DFT results

Task: estimate the PBEsol result for Pb5S4Te (R-3m) (-1% biaxial strain in the (11-20) plane).
Answer: volume 27 Å³ per atom

Q: What does MACE-MPA-0 (machine-learned potential) give for MgCN2 (R-3m, no. 166) (-1% biaxial strain in the (0001) plane)?
A: The volume is 11 Å³ per atom.

Q: What does LDA give for N3Cl (Cmc2_1, no. 36) (at 8 GPa)?
A: The volume is 12 Å³ per atom.

Q: What does vdW-DF-C09 give for RbKLi2Se2 (P4mm, no. 99)?
A: The volume is 25 Å³ per atom.

Q: What does vdW-DF2 give for Ba3HfZrTiO9 (P3m1, no. 156)?
A: The volume is 15 Å³ per atom.

Task: estimate the r2SCAN result for Ta5MoPt2 (P-4m2, no. 115).
Answer: volume 17 Å³ per atom

Q: What does r2SCAN-L give for MgCd2SeTe2 (Cm, no. 8)?
A: The volume is 32 Å³ per atom.

Task: estimate the SCAN+rVV10 result for NaIrSe2 (R-3m, no. 166).
Answer: volume 20 Å³ per atom

Q: What does vdW-DF3-opt2 give for Li2AuBr (Fm-3m, no. 225)?
A: The volume is 19 Å³ per atom.

Q: What does rigid-ion Morse (force field) give for SrCa2O3 (P-3m1, no. 164) (at 12 GPa)?
A: The volume is 13 Å³ per atom.

Q: What does PET-OMAD-S (machine-learned potential) give for Pt2RhAuZn2 (I4/mmm)?
A: The volume is 14 Å³ per atom.

Task: estimate the vdW-DF3-opt2 result for K3ClBr2 (P-3m1).
Answer: volume 33 Å³ per atom